{"compound": "cubic MgPtCuIn", "space_group": "F-43m, cubic", "system": "(110)-oriented surface, 11.2-Å-thick slab", "method": "HSE06", "density of electronic states g(E) within roughly 0.2 eV on either side of the Fermi level [states/eV per atom]": 0.293}
{"compound": "LaGa2Ge2", "space_group": "P-3m1", "system": "(11-20) surface, 4.4 Å film", "method": "r2SCAN", "surface energy σ [J/m²]": 0.79}